Computed values

crystal  symmetry  case  functional  remark  specific surface energy [J/m²]
B4C  Cm  (40-1) surface  DFT (r2SCAN)  may be polar  3.62
NbV₃Cr₄Al₄  P3̄m1, no. 164  (101̄3) face  DFT-PBEsol  -  2.44